DFT results

compound; symmetry; case; method; remark; result
PtSSe; P3m1; pressure: 1.5 GPa; rev-vdW-DF2; -; volume 18.7 Å³ per atom
Mo2S2SeTe; P3m1; -3% (0001) biaxial strain; r2SCAN+D3(BJ); -; electron effective mass 0.50 electron masses
Sn3S3Se2Te; P3m1; -; LDA; doubtful: it includes the strain energy of another functional's geometry; formation energy -0.35 eV per atom
Sc4Ni6SnGe3; Pm; pressure: 1.5 GPa; PBEsol; -; density of states within about 0.4 eV of the Fermi level 0.641 states/eV per atom